First-principles data

crystal & space group & theory & result \\
\hline
Mg3Pb2HgS6 & P3m1 & DFT-HSE06 & atomic volume 27.0 Å3/atom \\
tetragonal Ti4RhPd & P4/mmm & AM05 & lowest zone-center optical phonon frequency (negative if imaginary) 99.18 1/cm \\